| Formula | Space group | System | Method | Remark | Result |
|---|---|---|---|---|---|
| orthorhombic (Pca2_1) ZrO₂(001) ferroelectric capacitor with Mo(110) electrodes at zero bias | - | 8 cation planes thick, bcc Mo strained to fit the film, abrupt single-domain model, polarization counted from cubic fluorite, with 1 O added for each outermost cation at its top interface, polarized away from the top interface | r2SCAN+rVV10 | not checked against measurements | out-of-plane polarization in the film's middle as a share of the bulk's 93 % |
| gaseous CuC14H25N2O in the saturated vapor over solid Cu2(C14H25N2O)2 (C14H25N2O has SMILES COC(=NC1CCCCC1)[N-]C1CCCCC1) | - | molecular crystal, space group P21/c, 2 formula units per primitive cell | PBE0-D4//rev-vdW-DF2 | the same calculation in rev-vdW-DF2 missed its lab check on differences between like compounds; melting and decomposition are ignored; this method overstates metal-organics' vapor pressures, on average over tenfold; a very soft mode may overstate the entropy and pressure | mole fraction (at the temperature where the vapor pressure is 1 Torr) 5.2e-20 |
| amorphous In-Zn oxide (In:Zn = 1:2) | - | Zn atom (bonded to 3 O; to 4 O without the defect; 1.91 Å from the defect) at an O vacancy (charge 0; the missing O was bonded to 2 In and 2 Zn; nearest metals In at 1.5 Å, Zn at 1.9 Å, Zn at 2.4 Å, In at 2.5 Å and Zn at 2.9 Å) | LAK on r2SCAN geometries | such values missed their lab check; a learned potential made the glass; includes a lasting rearrangement of the glass | quadrupole coupling C_Q of ⁶⁷Zn 14.3 MHz |
| bare Pt(111) | - | O atom (bonded to C, and to Pt of the surface; accepting an H bond from O) of intact adsorbed hexafluoroacetylacetone (enol), coverage 0.94 per nm² | r2SCAN ΔSCF on r2SCAN+rVV10 geometries | not checked against measurements | core-level O 1s binding-energy shift (relative to O bonded to C in gaseous Hhfac, after adding the adsorbate-free surface's work function) -2.90 eV; initial-state part of the O 1s shift (relative to O bonded to C in gaseous Hhfac, after adding the adsorbate-free surface's work function) 0.28 eV; final-state (screening) part of the O 1s shift (relative to O bonded to C in gaseous Hhfac, after adding the adsorbate-free surface's work function) -3.18 eV |
| Ta₅N₆ | No. 193 | Be substitutional on N (Be_N) | r²SCAN | not checked against measurements; the ideal crystal is unstable in this method | solution energy (against bulk Be and N2) 3.21 eV |
| gaseous ZnMe2(OMe2) | - | name: (dimethyl ether)dimethylzinc | G0W0@ωB97X-D3(BJ)//ωB97X-D3(BJ) | not checked against measurements | binding energy of occupied level 2 (counted from the highest, with levels of like energy grouped) 10.3 eV; binding energy of occupied level 3 (counted from the highest, with levels of like energy grouped) 11.0 eV; binding energy of occupied level 4 (counted from the highest, with levels of like energy grouped) 12.8 eV; binding energy of occupied level 5 (counted from the highest, with levels of like energy grouped) 13.1 eV; binding energy of occupied level 6 (counted from the highest, with levels of like energy grouped) 13.1 eV; binding energy of occupied level 7 (counted from the highest, with levels of like energy grouped) 14.2 eV |
| 4H-SiC | P63mc | Mg on Si's site next to N on C's site, in its lowest form at each charge | r²SCAN | not checked against measurements | lowest principal value of the elastic dipole (positive if it expands the crystal) (charge +1, Fermi level at the valence band top) -0.8 eV; middle principal value of the elastic dipole (positive if it expands the crystal) (charge +1, Fermi level at the valence band top) 5.3 eV; highest principal value of the elastic dipole (positive if it expands the crystal) (charge +1, Fermi level at the valence band top) 13.7 eV |
| monoclinic zirconia | No. 14 | Be substitutional on Zr (Be_Zr), charge -1, spin 1/2, about C1 symmetry, nucleus: Zr with 7 O at 2.04 to 2.27 Å, 2.27 Å from the atom with the most spin | PBEsol on HSE06 geometries | this charge is never the stable one | quadrupole coupling eQVzz/h of ⁹¹Zr -24.2 MHz; net spin on the atom (in its Voronoi cell) -0.005 electrons |
| molybdenite (molybdenum disulfide) | No. 194 | N–C defect pair (N_S–C_S), 2H polytype, at the measured lattice, charge -1, C3v symmetry, local vibrational mode: the 4th highest of 4, mostly of atoms other than the defect's N and C, in a phonon gap | r²SCAN | its lab check passed, but had no case like this | harmonic wavenumber 248 cm-1; harmonic wavenumber (¹³C in place of ¹²C at the defect's C) 247 cm-1 |
| amorphous InZnO_x (In/Zn = 2/1) | - | Zn atom (with a share of the trapped electrons; neighbours O at 1.90, 1.94 and 2.19 Å; nearest metal In at 2.72 Å; 1.76 Å from the defect) at an O vacancy with one H 3.8 Å away (charge -1; as H on metal; the missing O was bonded to 3 In and 1 Zn; the metals nearest to the vacant site are Zn at 1.8 Å, In at 1.8 Å, In at 2.2 Å, Zn at 2.9 Å and In at 3.2 Å) | r²SCAN | such values missed their lab check; a learned potential made the glass; it may ionize in a larger cell; metals trap two of the electrons, and in HSE06 such forms are almost never as stable as charge +1 | quadrupole coupling C_Q of ⁶⁷Zn 26.2 MHz; field-gradient asymmetry η 0.66 |
| amorphous oxide with a metal composition of In:Ga:Zn = 5:1:6 | - | Zn atom (bonded to 4 O at 1.90 to 2.08 Å), pristine, quenched model 7 | LAK on r2SCAN geometries | such values missed their lab check; a learned potential made the glass | quadrupole coupling C_Q of ⁶⁷Zn -24.0 MHz |
| amorphous GaZnO_x (Ga/Zn = 2/1) | - | O atom (bonded to 3 Ga; to 3 Ga and 1 Zn without the defect; 2.78 Å from the defect) at an O vacancy holding two H (charge +2; as one H on metal and a hydroxyl; the missing O was bonded to 2 Ga and 1 Zn; nearest metals Zn at 1.7 Å, Ga at 1.8 Å, Ga at 3.1 Å, Ga at 3.3 Å and Ga at 3.3 Å) | HSE06 on r2SCAN geometries | such values missed their lab check; a learned potential made the glass; includes a lasting rearrangement of the glass | quadrupole coupling C_Q of ¹⁷O 5.54 MHz |
| amorphous oxide with a metal composition of In:Ga:Zn = 2:3:1 | - | Ga atom (neighbours O at 1.82, 1.83, 1.83 and 1.89 Å; nearest metal Ga at 3.31 Å; 2.41 Å from the defect) at interstitial H (charge +1; as a hydroxyl; nearest metals Ga at 2.4 Å, Ga at 2.5 Å, Ga at 3.2 Å, Ga at 3.2 Å and In at 3.5 Å) | HSE06 on r2SCAN geometries | such values missed their lab check; a learned potential made the glass; includes a lasting rearrangement of the glass | quadrupole coupling C_Q of ⁷¹Ga 11.9 MHz; field-gradient asymmetry η 0.62 |
| SiH₂CH₃ on the Si-terminated (112) surface of tetragonal WSi₂ bearing 4.8 CH₃ species per nm² | - | lateral cell area: 1.24 nm² | optB88-vdW//rev-vdW-DF2 | the same calculation in rev-vdW-DF2 missed its lab check on clean surfaces; the surface itself rearranges | formation energy (against CH4(g), SiH4(g) and H2(g)) 0.04 eV |
| a Si dangling bond (backed by three C) near the interface of SiO2 on 4H-SiC(11-20) | - | 0.8 Å into the 4H-SiC from interface 1, total charge 0, reaction: Si-H + H′2 → Si-H′ + HH′ | r2SCAN + transition-state theory with a kT/h prefactor | one path at one site in one model; an end point may not be fully relaxed; the path dips below its end; the products have a lower arrangement; the same calculation in HSE06 missed its lab check | log10 of the zero-point-corrected reverse rate per second (at 125 °C) -19.0; log10 of the zero-point-corrected reverse rate per second (at 400 °C) -5.7 |
| amorphous oxide with a metal composition of In:Ga:Zn = 3:2:1 | - | Ga atom (bonded to 4 O at 1.79 to 1.86 Å), pristine, quenched model 4 | LAK on r2SCAN geometries | such values missed their lab check; a learned potential made the glass | quadrupole coupling C_Q of ⁷¹Ga 11.3 MHz |